According to vdW-DF3-opt2, chalcopyrite CdSiAs2 (I-42d) has an atomic volume of 24.1 A^3/atom. According to BLYP, hcp Tb (No. 194) (remark: 4f moments left out) has a net magnetic moment μ of 0.00 Bohr magnetons per atom. In the lab, it shows a saturation moment per atom of 9.33 μB (observed saturation moment). According to HSE06 hybrid DFT, tetragonal ClHg (No. 139) has a computed lowest direct bandgap of 4.34 eV. At the PBE+D3 level, LaTe3 (Cmcm) shows an atomic volume of 31.1 A^3/atom.